Computed values

At the rev-vdW-DF2 level, CCC(C)CCHCO* on Ru(101̄1) shows a smallest bond length between C of the adsorbate and Ru of the surface of 1.92 angstrom, a smallest bond length between O of the adsorbate and Ru of the surface of 2.17 angstrom, a d_max(C-C) within the adsorbate of 1.50 angstrom, a d(C–H) in the adsorbate of 1.10 angstrom and a d(C–O) in the adsorbate of 1.35 angstrom.